## tetragonal BeZn$_{4}$Se$_{5}$ [I$\bar{4}$]
PBEsol results
volume: 21.1 Å^3/atom

## monoclinic Sr$_{2}$CaPbTe$_{4}$ [P2/m], +0.5% axial strain in the [001] direction
r²SCAN results
total energy per atom referenced to zero strain: 0.136 meV per atom
uniaxial tensile stress (negative in compression): 0.243 GPa